DFT results

Task: estimate the DFT-PBEsol result for SrY₂S₃ (space group #164) (P-3m1 order with 17% unlike pairs).
Answer: volume 22.0 Å³ per atom

Task: estimate the DFT-r2SCAN result for EuHg (space group Pm-3m) (started as Pnma) (remark: doubtful).
Answer: density of states within about 0.4 eV of the Fermi level 2.433 states/eV per atom

Q: What does OFR2 give for Ca₂TiS₂Se₂ (space group #139) (on the lattice of Ca2HfS2Se2)?
A: The density of states within about 0.2 eV of the Fermi level is 0.191 states/eV per atom.

Task: estimate the DFT-PBEsol result for Mg₂In₃MnS₈ (space group #166).
Answer: volume 21.3 Å³ per atom

Q: What does PET-MAD-S 1.6 (machine-learned potential) give for Ta₂Ag (space group #69) (on the lattice of Ta2Zn)?
A: The bulk modulus is 199 GPa.

Q: What does DFT-PBEsol give for Ta₄Fe₂NiPdSn₄ (space group #82)?
A: The elastic Debye temperature is 338.9 K.

Q: What does AM05 give for CaPt₂AlSi (space group #129)?
A: The density of states within about 0.2 eV of the Fermi level is 0.565 states/eV per atom.

Task: estimate the DFT-HSE06 result for Al₅GaN₅As (space group #1) (+1.2% biaxial strain in the (001) plane).
Answer: lattice constant a 4.665 Å, lattice constant b 5.659 Å, lattice constant c 6.474 Å, density 3.933 g/cm³, mean distance to the nearest neighbour 1.952 Å and shortest distance from N to its first shell of neighbours 1.901 Å